DFT results

At the PBEsol level, a free-standing 2D crystal of Nb<sub>2</sub>PdSe<sub>6</sub> shows a density of states within about 0.4 eV of the Fermi level of 0.224 states/eV per atom. According to PBE, Ga incorporated on the Hg sublattice (site 3 of 6) in ordered HgS<sub>0.5</sub>Se<sub>0.5</sub> in P3m1, no. 156 (1 in 18) (remark: doubtful: it includes the strain energy of another functional's geometry) has a substitution energy of -0.82 eV. According to LDA, a sheet of CdCl2-type CoCl2 in R-3m (2 layers) has a largest spin moment on one atom of 2.406 μB. At the PBEsol level, the (010) surface plane of ordered Sn<sub>0.5</sub>Si<sub>0.5</sub>O<sub>2</sub> in Cmmm, no. 65 (13.0 Å film) shows a computed smallest direct gap of 1.429 eV. According to PBE, Ca incorporated on the Sc sublattice in half-Heusler PtScSb (1 in 16) has a computed widest gap near the Fermi level of 0.665 eV and a computed gap between filled and empty levels of 0.000 eV. According to LDA, AgPb4O4Cl in P4/n has a computed smallest direct gap of 2.262 eV. According to PBE, a neutral C-site vacancy (site 2 of 2) in Si<sub>4</sub>CGe<sub>3</sub> in Pm, no. 6 (32-atom cell) (remark: doubtful) has a net spin moment of the cell of 0.147 μB and a largest spin moment on one atom of 0.025 μB. According to PBE0@PBE, the (0001) surface plane of α-rhodium(III) oxide (9.2 Å film) has an ionization potential of 6.43 eV. At the PBE level, the (100) surface plane of o-hafnium oxide in Pca2<sub>1</sub>, no. 29 (5.2 Å film) (remark: doubtful: it includes the strain energy of another functional's geometry) shows a surface energy of 1.20 J/m². At the WC level, AuCo in P4/mmm, no. 123 shows a density of states within about 0.2 eV of the Fermi level of 1.256 states/eV per atom, a mean Fermi velocity of 2.917 10⁵ m/s, a spin polarisation near the Fermi level of -73.91 % and a largest spin moment on one atom of 1.789 μB. At the PBEsol level, the (11-20) surface plane of LiBiO<sub>3</sub> (lithium bismuthate) in R-3c, no. 167 (8.1 Å film) shows a mean distance to the nearest neighbour of 1.968 Å, a distance between the film's outermost nuclei of 7.307 Å and a shortest distance between two atoms of 1.863 Å. According to PBEsol, L12 PtNi<sub>3</sub> in Pm-3m, no. 221 has a volume of 11.7 Å³ per atom. At the r²SCAN level, the (001) surface plane of ε-FeSi-type nickel monosilicide (9.0 Å film) (remark: doubtful: it includes the strain energy of another functional's geometry) shows a surface energy of 1.00 J/m². According to r²SCAN, the (100) surface plane of InCl (indium(I) chloride) in Cmcm, no. 63 (6.4 Å film) has a surface energy of 0.18 J/m². At the PBE level, the (110) surface plane of B2 TiCo (12.7 Å film) (remark: doubtful) shows a net magnetic moment of 0.22 μB per atom. At the HSE06 level, a neutral Mo-on-Se antisite in a sheet of MoSSe (36-atom cell) shows a computed gap between filled and empty levels of 1.372 eV, a net spin moment of the cell of 2 μB and a largest spin moment on one atom of 2.007 μB.